According to DFT-PBEsol, a F_i^0 center in UCaO4 (R-3m, no. 166) (24-atom supercell, referenced to the pure elements) has a formation energy of 0.28 eV. At the RS-DDH level, KMgCl3 (P4/mbm, no. 127) shows a theoretical widest band gap in the vicinity of the Fermi level of 7.734 eV and a theoretical energy of the lowest unoccupied state relative to the highest occupied state of 7.734 eV. According to DFT-r2SCAN, a Si_i^0 center in La2Co2GeSi (P4mm, no. 99) (24-atom supercell, referenced to the pure elements) (remark: doubtful) has a formation energy of 1.08 eV. At the DFT-PBEsol level, Mg2La3In(110) surface (P4/mmm, no. 123) (film thickness 8.3 Å) shows a theoretical Eg of 0.00 eV. According to HISS, MgY2Ag(110) surface (P4/mmm, no. 123) (film thickness 13.0 Å) has a density of states N(E) averaged over approximately EF ± 0.2 eV of 0.818 states/eV per atom. According to r²SCAN+SOC, Y6PdCu5(010) surface (Cmmm, no. 65) (film thickness 7.3 Å) (remark: doubtful: it includes the strain energy of another functional's geometry) has a surface energy of 1.22 J m-2. At the MN15-L level, Sc2In3AlN6 (P31m, no. 157) shows a median optical transition energy E_med of 6.285 eV. According to N12, Sc2O2ClBr (Pmm2, no. 25) (remark: doubtful) has a harmonic average of the effective mass of holes over crystal directions of 1.852 m0.